Simulation summary

With r2SCAN, we obtain for tetragonal Hf2ZrNi4Sb4 (space group No. 121) (at 600 K) a 50% thermal conductivity accumulation frequency of 52 1/cm and a 90% thermal conductivity accumulation frequency of 130 1/cm. Calculations on KHo2CuSe4 (space group Cmcm) (at 300 K) with r²SCAN+rVV10 yield a 50% thermal conductivity accumulation frequency of 36 1/cm and a 90% thermal conductivity accumulation frequency of 83 1/cm. Calculations on trirutile Cr2TeO6 (at 600 K) with r²SCAN+U yield a 50% thermal conductivity accumulation frequency of 103 1/cm and a 90% thermal conductivity accumulation frequency of 269 1/cm. Calculations on triclinic Y6PdBr10 (space group No. 2) (at 300 K) with r²SCAN+rVV10 yield a 50% thermal conductivity accumulation frequency of 23 1/cm and a 90% thermal conductivity accumulation frequency of 99 1/cm. With r2SCAN, we obtain for tetragonal GaO (gallium(II) oxide) (space group No. 92) (at 300 K) a 50% thermal conductivity accumulation frequency of 50 1/cm and a 90% thermal conductivity accumulation frequency of 143 1/cm. With r2SCAN, we obtain for orthorhombic Ni2Si (dinickel silicide) (space group No. 62) (at 600 K) a 50% thermal conductivity accumulation frequency of 83 1/cm and a 90% thermal conductivity accumulation frequency of 199 1/cm. Calculations on tetragonal Mg2ZnWN4 (space group No. 121) (at 600 K) with r2SCAN yield a 50% thermal conductivity accumulation frequency of 73 1/cm and a 90% thermal conductivity accumulation frequency of 149 1/cm. Calculations on trigonal InGa2F9 (space group No. 150) (at 300 K) with r2SCAN yield a 50% thermal conductivity accumulation frequency of 53 1/cm and a 90% thermal conductivity accumulation frequency of 209 1/cm.